Computed values

Formula; Symmetry; Method; Remark; Formation energy referenced to the Cm phases of Hf2ZrSSe5 and ZrTi2SSe5 [meV/atom]
HfZrTiSSe5; P1; HSE03; doubtful: it includes the strain energy of another functional's geometry; 6.915